tetragonal CrAl2Se4 [#136] by r2SCAN -> magnetic moment per atom 0.6 μB/atom